Computed values

[LAK] 2H-tungsten(IV) selenide: calculated largest E_g near the Fermi energy = 1.172 eV, calculated energy of the lowest unoccupied state relative to the highest occupied state = 1.172 eV [measured: band gap = 1.2 eV (2H, bulk, indirect)]